DFT results

Pt2AgB (space group Cmmm) by DFT-r2SCAN => volume 14.7 Å³ per atom
SrAlO3 (space group Pm-3m) by DFT (LDA) => volume 10.5 Å³ per atom
GaCl2I (space group C2/m, No. 12), at p = 3 GPa by HSE06+D3 => volume 28.4 Å³ per atom
ordered Rb2Se0.5Te0.5 (space group P4/mmm, No. 123) by DFT-PBEsol => volume 45.9 Å³ per atom